Computed values

compound & space group & case & functional & remark & result \\
\hline
the gas-phase oxidative addition RhH(PF3)3 + H2 → RhH3(PF3)3 & - & - & ωB97M-V//ωB97X-D3(BJ) & this method missed its lab check on activation energies; DFT didn't confirm the whole path & H(TS) − ΣH(isolated starting reactants) at 298 K for step 2 of 2 on the singlet path -30.3 kJ/mol \\
AlSc$_{2}$ & P6$_{3}$/mmc & chemical (antisite) disorder, long-range order parameter S = 0.76, with 1 fully ordered and 0 fully disordered & DFT (PBEsol) & - & root mean square deviation (RMSD) of atomic positions from the lattice sites 0.29 Å; ε$_{max}$, largest principal strain against the volume-matched perfect crystal, in any cell, ±2 pp 1.1 % \\
am-In$_{2}$O$_{3}$ & - & O atom (bonded to 4 In at 2.10 to 2.30 Å) (the higher in coupling of 2 such), melt-quench model no. 5, without defects & HSE06 on r2SCAN geometries & such values missed their lab check; a learned potential made the glass & ¹⁷O QCC (C_Q) -1.85 MHz \\
amorphous In-Ga-Zn oxide (In:Ga:Zn = 5:1:3) & - & In atom (bonded to 5 O at 2.05 to 2.26 Å), defect-free, quenched sample 5 & HSE06 on r2SCAN geometries & such values missed their lab check, which had only other elements; a learned potential made the glass & ¹¹⁵In NQCC (C_Q) 141 MHz \\
non-polar orthorhombic (Pbcn) HfO2 with Se on 3.12% of the anion sites & - & stress-free, Hf32O62Se2 cell & DFT (PBEsol) & not checked against measurements & ΔE vs. Pca2_1 16.7 meV per formula unit \\
fluorine-covered α-cristobalite SiO$_{2}$(101) at 4.9 F atoms/nm² & - & etch step (*O)SiF3 + CF3(g) → *O• + SiF3(CF3)(g) (CF3• breaking the last Si-O back bond, from the Si side; once the site has reacted with 2 HF), A$_{cell}$ = 1.63 nm² & HSE06-D3(BJ)//r2SCAN+rVV10 & - & computed band gap of the thin slab before the reaction step, including surface states 8.10 eV; slab valence band maximum (VBM) including surface states, relative to vacuum, before reaction -10.12 eV; E$_{LUMO}$ (slab, before reaction, vs. vacuum) -2.02 eV; computed E$_{gap}$ (thin slab, incl. surface states, TS) 1.40 eV; computed post-step slab gap (thin slab, incl. surface states, free of gaseous products) 3.16 eV; top of the slab's occupied states relative to vacuum at the end of the step, with any evolved gas removed -9.98 eV \\
the reaction SiH3Cl* → SiH2Cl* + H* on Si-terminated MnP-type RhSi(011) (axes b < a < c) precovered with 12.6 Si per nm² & - & 1.58 nm² cell & RPBE//rev-vdW-DF2 & the search may have missed a lower arrangement of the layer; the reactant is unbound in this method, so this means little & E$_{a}$ from the adsorbed reactant 0.43 eV \\
amorphous 3:1:1 indium-gallium-zinc oxide & - & In atom (with a share of the trapped electrons; neighbours O at 2.12, 2.16, 2.18 and 2.44 Å; nearest metal Ga at 2.70 Å; 1.44 Å from the defect) at an O vacancy with one H 2.9 Å away (charge -1; as H on metal; the missing O was bonded to 2 In, 1 Ga and 1 Zn; the metals nearest to the vacant site are In at 1.4 Å, Ga at 1.7 Å, In at 2.5 Å, Zn at 2.5 Å and In at 3.6 Å) & DFT (r2SCAN) & a learned potential made the glass; metals trap two of the electrons, and in HSE06 such forms are almost never as stable as charge +1 & Δn$_{s}$ in the atomic sphere relative to the same atom without the defect 0.14 \\
pristine MgO(100) surface & - & ligand transfer O* + PCl3 → O-PCl2* + Cl*, which hands Cl to a top Mg atom (originally bonded to 5 O), 1.41 nm² slab cell & RPBE//r2SCAN+rVV10 & not checked against measurements & adsorption energy of the unreacted molecule (negative = exothermic) -0.45 eV; reaction energy with the separated reactants as the zero of energy 0.00 eV \\
amorphous SiOCN network in which 11% of the atoms are hydrogen (simulation cell Si$_{40}$O$_{40}$N$_{18}$C$_{10}$H$_{14}$) & - & reaction Si-N + HBr → Si-Br + H-N of one molecule with one Si-N bond, lowest among the bonds of this kind examined & PBE0-D3(BJ) on r2SCAN+rVV10 geometries & the same calculation in r2SCAN+rVV10 missed its lab check on reaction energies; the glass is a bond-switching model & ΔE$_{rxn}$ (vs. free molecule + empty glass, negative = favourable) -1.03 eV \\
gaseous AlCl2(iPr-amd) & - & name: dichloro(N,N'-diisopropylacetamidinato)aluminium & G0W0@ωB97X-D3(BJ)//ωB97X-D3(BJ) & not checked against measurements & binding energy of the occupied level numbered 8 from the HOMO, degenerate sets counted once 12.8 eV; binding energy of the occupied level numbered 9 from the HOMO, degenerate sets counted once 12.9 eV; binding energy of the occupied level numbered 10 from the HOMO, degenerate sets counted once 13.4 eV; binding energy of the occupied level numbered 11 from the HOMO, degenerate sets counted once 14.0 eV; binding energy of the occupied level numbered 12 from the HOMO, degenerate sets counted once 14.1 eV; binding energy of the occupied level numbered 13 from the HOMO, degenerate sets counted once 14.7 eV \\
bare NiSi(010), in the setting Pnma, whose b is the shortest axis & - & surface Ni atom (bonded to 5 Si, and to I of the adsorbate; level with the adsorbate-free surface's top heavy atom) beside intact adsorbed SiI4, coverage 0.89 per nm² & r2SCAN ΔSCF on r2SCAN+rVV10 geometries & its lab check passed, but had no case like this; the thin slab distorts; the surface is metastable, as it has a lower form; partly dissociated, with a bond stretched by over 18%; at best metastable, as a reacted form is lower & ΔE$_{B}$(Ni 2p3/2) relative to the substrate line -0.95 eV; Ni 2p3/2 BE shift from the substrate line (initial-state part only) -0.77 eV; Ni 2p3/2 final-state shift vs. the substrate line -0.18 eV \\
diamond (C) & - & Al–vacancy pair, -2 charge state, S = 1/2, approximate C2h symmetry & r2SCAN on HSE06 geometries & - & combined contribution of all aluminum atoms to the net spin magnetisation 0.02 electrons; combined contribution of all carbon atoms to the net spin magnetisation 0.97 electrons \\
amorphous 2:3:1 indium-gallium-zinc oxide & - & O atom (neighbours Ga at 1.85 Å (which has 4 O), In at 2.09 Å (5 O), In at 2.14 Å (5 O)), no defects, quench #7, broadening = 1 eV, energy calibrated to expt. ZnO peak & r2SCAN with a full core hole & such values missed their lab check; a learned potential made the glass & O K-edge onset energy (σ = 0.25 Mb) 531.39 eV; intensity-weighted mean energy of the O K-edge absorption (528–548 eV) 538.45 eV; O K-edge XAS peak position (1st of 5 peaks) 532.6 eV; O K-edge NEXAFS peak energy (2nd peak out of 5) 537.8 eV; O K-edge absorption peak energy (3rd of 5 peaks) 539.6 eV; O K-edge XAS peak position (4th of 5 peaks) 544.1 eV \\
substitutional Sb on the Se site in a freestanding pentagonal PdSe$_{2}$ monolayer & - & - & rev-vdW-DF2 & a lower bound, as the guest's own compounds aren't counted; not checked against measurements & uncharged-defect formation energy (Se-rich, μ_Sb from solid Sb) 0.78 eV; uncharged-defect formation energy (Pd-rich, μ_Sb from solid Sb) 0.59 eV \\
silicon-rich amorphous SiN:H containing 13 at.% hydrogen (modeled as Si$_{52}$N$_{56}$H$_{16}$) & - & reaction Si-N + HCl → Si-Cl + H-N of one molecule with one Si-N bond, at one 1.73 Å bond picked as typical, with the attacked Si bonded to 1 H, 2 N and 1 Si, and the leaving N to 3 Si at angles of 108° and 127° to the bond & r2SCAN+rVV10 & the glass is a bond-switching model & ZPE(pre-reaction complex) − ZPE(free molecule) − ZPE(empty glass) 0.06 eV \\